Simulation summary

formula, symmetry, system, method, full width at half-maximum (FWHM) of the defect-related PL band at 300 K [eV], HR factor of the defect
BN, F-43m, B on N's site, "the study of a defect (r²SCAN, along one configuration coordinate)", 0.71, 5.1
Mg4Se3S, R3m, Si_{S} defect, "the study of a defect (r²SCAN+rVV10, along one configuration coordinate)", 0.70, 87.2